First-principles data

Compound	System	Method	Shortest Cu-Rh distance [Å]	Bader charge of the Cu solute [e]	Expansion normal to the boundary, relative to the clean one [Å]
Cu at the symmetric Σ11 (113)[1-10] tilt GB in face-centered cubic Rh	substituting for Rh, 2.78 solute atoms per nm²	DFT (r2SCAN)	2.50	0.23	-0.03